First-principles data

According to DFT-PBE, AlGa2In2N8Y3 [Cm] has a hole effective mass (harmonic mean over directions) of 1.190 m₀.
At the PW91 level, SSeTe4Zn6 [C222] shows a hole effective mass (harmonic mean over directions) of 0.196 m₀.
According to DFT-r2SCAN, As3Ga2In4P3 [P1] has a hole effective mass (harmonic mean over directions) of 0.122 m₀ and a ΔH_mix relative to In2GaP3 (Imm2) and In2GaAs3 (Imm2) of 9.222 meV per atom.
At the DFT-PBEsol level, Na3In2CoO6 (sodium indium cobalt oxide) [C2/m] (remark: doubtful) shows a hole effective mass (harmonic mean over directions) of 4.991 m₀.
According to DFT (LDA), Al5InGa2N8 (aluminum indium gallium nitride) [Cm] has a hole effective mass (harmonic mean over directions) of 0.583 m₀.
At the DFT-r2SCAN level, Tl6TaNbSe8 (thallium tantalum niobium selenide) [P-43m] (remark: doubtful) shows a hole effective mass (harmonic mean over directions) of 0.787 m₀.
At the DFT-r2SCAN level, Y2Lu2S5O [C2] shows a hole effective mass (harmonic mean over directions) of 1.073 m₀ and a ΔH_mix relative to YLuO3 (R32) and YLuS3 (R32) of 65.61 meV per atom.
According to DFT-r2SCAN, yttrium niobate (YNbO4) [P2/c] has a hole effective mass (harmonic mean over directions) of 1.777 m₀.
According to DFT-PBEsol, B-tantalum pentoxide [C2/c] has a hole effective mass (harmonic mean over directions) of 3.875 m₀.
According to SCAN, Mg4AsBr5 [P-62m] has a hole effective mass (harmonic mean over directions) of 1.746 m₀.
At the PBE+D3(BJ) level, MgCd2Cl6 (magnesium cadmium chloride) [P-31m] (remark: doubtful) shows a hole effective mass (harmonic mean over directions) of 1.897 m₀.
According to DFT-PBE, AlGaS3 [R3c] has a hole effective mass (harmonic mean over directions) of 0.635 m₀.
According to r²SCAN+D3(BJ), a sheet of S3SeSn2 [Cm] (3-layer-thick film) (remark: doubtful) has a hole effective mass (harmonic mean over directions) of 0.480 m₀.
According to SCAN, BaO6SrTiZr [F-43m] (remark: doubtful) has a hole effective mass (harmonic mean over directions) of 1.198 m₀.
At the DFT (LDA) level, r-boron nitride shows a hole effective mass (harmonic mean over directions) of 0.887 m₀.
At the PBE+D3(BJ) level, a sheet of 1T-SSeSn (2-layer-thick film) shows a hole effective mass (harmonic mean over directions) of 0.412 m₀.